Calculated properties

At the HSE level, an Al–Sc defect pair (AlHf–ScHf) in hafnium zirconate (HfZrO4) (Pc) (ordered alloy) (remark: the host may rearrange around Al_Hf–Sc_Hf(0)) shows a transition level above valence band (0/-2) of 1.59 eV and a transition level below conduction band (0/-2) of 3.99 eV.

According to HSE, the (100) face of ramsdellite titanium(IV) oxide (Pnma) (O termination above Ti, from the bulk band edges) has an electron affinity of 4.83 eV. As measured, TiO2 (phase not stated) has an electron affinity of 4.1 eV (from conduction band minimum versus vacuum).

At the r2SCAN with HSE06 band edges level, Cl on S's site in Ca5SeS4 (C2/m) (site 4i at 0.4 0 0.1) shows a transition level above valence band (+1/0) of 3.18 eV and a transition level below conduction band (+1/0) of 0.05 eV.

At the r2SCAN+rVV10 with HSE06 band edges level, a Sn-for-Sb substitution (SnSb) in ScSb3Te6 (R-3m) (defect formation energy minimized over growth conditions) (remark: further charges may be stable) shows a formation energy with Fermi level in mid gap of 0.10 eV.